Simulation summary

transition-state theory on rev-vdW-DF2//r2SCAN+rVV10 run on OH-terminated a-SiO2, 4.1 OH/nm², etch step (*O)2Si(OH)2 + HCl(g) → (*O)SiCl(OH)2 + *OH (HCl breaking the Si-O back bond), Si site with initial Si–O bond lengths of 1.60, 1.63, 1.64 and 1.64 Å, cell area 1.45 nm² (remark: r2SCAN+rVV10 missed its lab check on barriers; one patch of a glass that a learned potential made; one site of one small amorphous model; the surface is metastable, as it has a lower form) finished: base-10 logarithm of the forward rate per unoccupied site in s⁻¹, from the gas at 1 Torr, 25 °C = -17.1, base-10 logarithm of the forward rate per unoccupied site in s⁻¹, from the gas at 1 Torr, 250 °C = -8.7, base-10 logarithm of the forward rate per unoccupied site in s⁻¹, from the gas at 1 Torr, 600 °C = -4.2, log10 of the rate constant (s⁻¹) from the adsorbed state at 25 °C = -12.1, log10 of the rate constant (s⁻¹) from the adsorbed state at 250 °C = -1.9, log10 of the rate constant (s⁻¹) from the adsorbed state at 600 °C = 3.4
LAK on r2SCAN geometries run on a-In–Ga–Zn–O with cation ratio In:Ga:Zn = 3:1:2, In atom (bonded to 6 O; 3.92 Å from the defect) at an O vacancy holding two H (charge 0; as two H on metals; the missing O was bonded to 2 In, 1 Ga and 1 Zn; nearest metals In at 2.1 Å, In at 2.1 Å, Ga at 2.3 Å, Zn at 2.8 Å and Ga at 3.3 Å) (remark: such values missed their lab check, which had only other elements; a learned potential made the glass; includes a lasting rearrangement of the glass) finished: ¹¹⁵In quadrupolar coupling constant C_Q = 246 MHz
HSE06 run on one N atom replacing one O atom in a-InGaZnO4 at a reduced density of 4.75 g/cm³, oxygen site, original nearest neighbors: Ga 1.83 Å, Zn 2.00 Å, In 2.06 Å (remark: a learned potential made the glass; not checked against measurements, and a related check on crystals missed; one site in one model) finished: (−/+) defect level above the top of the valence band = 1.73 eV
rev-vdW-DF2 run on NH2NH adsorbed on Mo(110) precovered with 5.3 Cl per nm², 1.12 nm² cell (remark: the layer rearranges into a higher form than its reference, and a lower one may exist) finished: nearest surface Mo distance from adsorbate N = 2.13 Å, length of the N–H bond in the adsorbed state = 1.03 Å, internal N-N bond length of the adsorbate = 1.46 Å
r2SCAN ΔSCF run on a-In–Ga–Zn–O with cation ratio In:Ga:Zn = 1:1:4, hydroxyl's O at interstitial H (charge -1; with two electrons trapped on metals) (remark: a learned potential made the glass; without the cell's charged background, about 0.2 eV higher per unit of positive charge; most sites may ionize in a larger cell; some sites aren't minima in HSE06; some sites include a lasting rearrangement of the glass; most sites are probably less stable than at charge +1) finished: avg. ΔBE(O 1s) (16 sites, vs. mean O BE of the defect-free film) = 0.98 eV, O 1s core-level binding energy shift relative to the O average in the defect-free film (minimum over 16 sites) = 0.25 eV, O 1s BE shift vs. the defect-free film's O mean (highest of 16 sites) = 2.29 eV
r2SCAN-D4//ωB97X-D3(BJ) (ωB97X-V for some structures) run on MoCl5 + HCOOH → Mo(HCOO)Cl4 + HCl (gas-phase protonolysis) (remark: the same calculation in ωB97M-V missed its lab check on transition metals' reaction enthalpies) finished: enthalpy of reaction at 298 K = -16.3 kJ mol⁻¹
r2SCAN+rVV10//PBE0-D3(BJ) run on gas-phase reaction Ir(acac)(cod) → Ir(CH3)(cod) + CH3C(O)CHCO, acac: acetylacetonate, cod: 1,5-cyclooctadiene (remark: the same calculation in ωB97M-V missed its lab check on main-group barriers; the saddle lies below the separated products; a bond opens before this saddle, over an unknown barrier) finished: ΔH‡(298 K), single step = 156.7 kJ mol⁻¹
PBEsol run on anatase TiO2 with 1 Y for Ti and 1 Cl for O in 16 formula units, lowest arrangement found, stress-free, space group Pm, the ideal anatase cell's axes a ≤ b, single domain at 0 K and fixed strain (remark: the same calculation in r2SCAN+rVV10 missed its lab check; the cell is polar, so this may be a frozen ferroelectric's response) finished: mean zero-frequency dielectric permittivity ε(0) = 56.0, static dielectric constant along a = 47.3, total (electronic + ionic) dielectric constant along b = 91.8, static k value in the c direction = 28.9
HSE06-D3(BJ)//r2SCAN+rVV10 run on amorphous Si2N2O with 1.7 NH2, 3.4 OH and 3.4 NH per nm², reaction GeH4 → GeH3* + H* (with the H going to the surface's N or O, opening one of the surface's Si-N bonds), 1.18 nm² cell (remark: r2SCAN+rVV10 missed its lab check on barriers; an unconfirmed saddle; its edge-sharing tetrahedra may be unusually reactive; one patch of a glass that a learned potential made; the slab has a lower form) finished: barrier height measured from the adsorbed state = 1.75 eV, transition-state level, with the zero of energy at the separated reactants = 1.40 eV
LDA run on rocksalt MgO/BeO (001) superlattice, 3 and 1 cation planes in turn, stress-free, space group Pmc21, pseudocubic axes a ≤ b (remark: the same calculation in PBEsol on the r2SCAN+rVV10 structure missed its lab check; functionals give different space groups) finished: ion-clamped dielectric constant in the a direction = 3.14, high-frequency dielectric constant along b = 3.14, high-frequency relative permittivity parallel to the c axis = 3.21
LAK + defect scattering theory run on Al4Ca (space group I4/mmm), Ca vacancy (remark: not checked against measurements) finished: Δρ_0,avg/c in the dilute limit = 5.97 μΩ cm per at.%
r2SCAN+rVV10 run on V-on-Mo substitutional defect in freestanding 1L-MoS2 (2H, biaxial strain ε = +4%) (remark: not checked against measurements) finished: neutral-defect formation energy versus bcc V and bcc Mo = -0.04 eV
transition-state theory on RPBE//r2SCAN+rVV10 run on otherwise H-terminated Si(001)-(2×1), reaction CH3* + H* → CH4(g) (recombinative desorption) at the two atoms of one dimer (Si-CH3 and Si-H), A = 2.36 nm² per surface cell (remark: r2SCAN+rVV10 missed its lab check on barriers) finished: log10[k(400 °C)/s⁻¹] = -6.9, log10[k(600 °C)/s⁻¹] = -2.2, log10[k(800 °C)/s⁻¹] = 0.8, log10[k(1000 °C)/s⁻¹] = 2.8
r2SCAN on HSE06 geometries run on monoclinic HfO2 (space group P21/c), interstitial Ti, charge +1, spin 1/2, about Ci symmetry, nucleus: O with 4 Hf at 2.15 to 2.29 Å, 3.13 Å from the atom with the most spin, mean of 2 alike (remark: in a test radical the isotropic part was over 25% off the all-electron value) finished: isotropic ¹⁷O HFCC = -13.0 MHz, ¹⁷O dipolar hyperfine coupling T (A∥ = a_iso + 2T) = -3.54 MHz
HISS run on GaN, nitrogen vacancy next to a cadmium substitutional on gallium (V_N–Cd_Ga), net magnetization 0 μB (q = +2), 1 μB (q = +1) (remark: one charge is never the lowest (negative U); such values missed their lab check) finished: vertical transition energy for radiative electron capture, initial charge state +2 = 1.95 eV, vertical electron photoionization energy of the defect in charge state +1 = 3.83 eV, vertical photoluminescence energy for hole capture at charge +1 = 0.23 eV, E_opt (vertical), hole photoionization to the valence band from charge +2 = 2.11 eV
rev-vdW-DF2 run on clean anatase TiO2(101) surface, ordered monolayer of the phosphonic acid C4H11O3P (R-PO(OH)2 → RPO3H* + H*, R = butyl, H* on a surface anion), grafting density 3.45 molecules/nm², 2 per simulation cell (remark: this kind of calculation missed its lab check; such tilts were far too large) finished: mean tilt angle θ of the tails relative to the surface normal = 55.5 degrees